{"formula": "N2NbY", "sg": "Pnma", "case": "(010) face, 8.1 Å thick", "xc": "r²SCAN", "DOS within ~0.2 eV of E_F [states/eV per atom]": 0.364}
{"formula": "CdCu3GaMg", "sg": "P63mc", "xc": "GGA-PBEsol", "DOS within ~0.4 eV of E_F [states/eV per atom]": 0.199, "formation energy referenced to the P63/mmc phases of Mg2Cu3Ga and Cd2Cu3Ga [meV atom⁻¹]": -22.70}
{"formula": "Al3IrRu2Sc3", "sg": "P-62m", "xc": "GGA-PBEsol", "DOS within ~0.4 eV of E_F [states/eV per atom]": 0.648}
{"formula": "ScTiCu4In2", "sg": "P4/mmm", "case": "neutral In vacancy (site 1 of 2), 32-atom cell, from the pure elements", "xc": "HSE", "remark": "doubtful: it includes the strain energy of another functional's geometry", "formation enthalpy [eV]": 2.51}
{"formula": "Ni5PdSe8", "sg": "F-43m", "xc": "r²SCAN", "average volume per atom [Å^3/atom]": 18.1}
{"formula": "BiCuO3", "case": "thin (001)-oriented layer, roughly 13 angstroms thick, using the ordered phase's crystallographic axes, outermost bismuth atoms replaced by antimony", "xc": "GGA-PBEsol", "average nearest-neighbor distance [Å]": 1.887, "thickness between the outermost atoms [Å]": 11.05, "substituent–host NN distance in the slab [Å]": 2.018}
{"formula": "B4ScY", "sg": "P6/mmm", "case": "neutral antisite Y on the Sc sublattice, 24-atom supercell, referenced to the pure elements", "xc": "r2SCAN+rVV10", "formation enthalpy [eV]": 1.11}
{"formula": "Ge7Sn", "sg": "R3", "case": "substitutional In impurity at the Ge site (site 1 of 3), 1 out of 28", "xc": "r²SCAN", "DOS within ~0.4 eV of E_F [states/eV per atom]": 0.200}
{"formula": "Sn2V", "sg": "P6222", "xc": "GGA-PBEsol", "magnetic moment per atom [μB/atom]": 0.15}
{"formula": "GaInSe2", "sg": "P3m1", "case": "free-standing 2D crystal, layer count 3", "xc": "DFT-LDA", "computed band gap [eV]": 0.72}
{"formula": "BiO3Y", "sg": "C2/c", "case": "substitutional As impurity at the Bi site, 1 out of 8", "xc": "SOGGA", "remark": "doubtful: it includes the strain energy of another functional's geometry", "substitutional energy [eV]": -0.06}
{"formula": "Ag2HgSnS3Te", "sg": "Cm", "xc": "HSE", "a-axis lattice constant [Å]": 8.500, "b lattice parameter [Å]": 8.254, "length of lattice vector c [Å]": 7.421, "crystallographic density D_x [g/cm^3]": 5.854, "average nearest-neighbor distance [Å]": 2.521, "β (conventional cell) [°]": 124.2}